When Pb7HgTi12O32 [Cm] (start: r²SCAN) is calculated with GW (G0W0@r2SCAN), the calculated electronic band gap is 3.0 eV. When MnZr24W7N48 [Cm] is calculated with HSE, the calculated electronic band gap is 1.4 eV. We ran HSE on Hg4BeTe5 [I-4] and found that its calculated electronic band gap is 0.7 eV. We ran HSE on KVMoO6 [Pnma] and found that its calculated electronic band gap is 4.5 eV. When Ca23PdSn4O32 [Cmmm] is calculated with r2SCANh, the calculated electronic band gap is 2.6 eV. We ran HSE on Cd2TeSe [I-42d] and found that its calculated electronic band gap is 1.4 eV. We ran revTPSS on Sr2CuAl7 [P-4m2] and found that its calculated electronic band gap is 0.0 eV. We ran r2SCAN+rVV10 on Lu4AsS3 [I4/mmm] and found that its calculated electronic band gap is 0.0 eV.